Calculated properties

## monoclinic HfO2 (P21/c), Sc on Hf's site next to a vacancy of O, on the O site with 3 Hf neighbours at a mean 2.08 Å, net spin 1 μB at charge +2 and 0 μB at charge +1
DD-r2SCAN results
remark: the host itself traps this carrier about as well
double donor level (+2/+1) above E_v: 0.72 eV
double donor level (+2/+1) below E_c: 5.86 eV

## A-La2O3, nickel substitutional on lanthanum, μ_tot(q = 0) = 3 μB, μ_tot(q = -1) = 2 μB
DFT-r2SCAN results
remark: this method missed its lab check
acceptor level (0/-1) above E_v: 1.40 eV
acceptor level (0/-1) below E_c: 2.83 eV

## orthorhombic Sb2Se3, aluminum interstitial
r2SCAN+rVV10 with HSE06 band edges results
remark: a lower state may be missing
transition level (+3/+1) above E_v: 0.72 eV
transition level (+3/+1) below E_c: 0.69 eV

## baddeleyite (ZrO2), nitrogen substitutional on oxygen, O site in a shell of 3 Zr, mean radius 2.09 Å, charge states +3 and +2 with net moments of 0 μB and 1 μB respectively, the +3 state being metastable
DD-r2SCAN results
remark: one charge is never the lowest (negative U); a lower electronic state was found; the host itself traps this carrier about as well
triple donor level (+3/+2) above E_v: 0.85 eV
triple donor level (+3/+2) below E_c: 5.16 eV

## rutile (TiO2), vacancy on the titanium sublattice, total magnetization (μB): 1 for q = -1, 0 for q = -2, metastable minimum for q = -2
HISS results
remark: one charge is never the lowest (negative U); depends on the cell's size; this method missed its lab check
double acceptor level (-1/-2) above E_v: 2.25 eV
double acceptor level (-1/-2) below E_c: 1.91 eV

## wurtzite BeO, fluorine substitutional on oxygen, μ_tot(q = -1) = 0 μB, μ_tot(q = -2) = 1 μB
DFT-HSE06 results
remark: one charge is never the lowest (negative U)
double acceptor level (-1/-2) above E_v: 9.39 eV
double acceptor level (-1/-2) below E_c: 0.17 eV

## HfZrO4 (Pc), complex of a strontium substitutional on hafnium and an yttrium substitutional on hafnium, alloy with ordered site occupancies, energetically preferred defect structure taken separately for each charge
DFT-HSE06 results
remark: the pair may not be bound; its two charges lie on unlike sites or axes; not checked against measurements
transition level (-1/-3) above E_v: 1.48 eV
linear pressure coefficient of ε(-1/-3) − E_VBM: 10 meV/GPa
d(E_C − E_T)/dp, -1/-3 level: 1 meV/GPa

## β-SiC, complex of carbon on the silicon site and carbon on the silicon site, global-minimum configuration found for each charge state
DD-r2SCAN results
remark: the pair may not be bound; not checked against measurements
donor level (+1/0) above E_v: 0.44 eV
linear pressure coefficient of ε(+1/0) − E_VBM: -23 meV/GPa
d(E_C − E_T)/dp, +1/0 level: 22 meV/GPa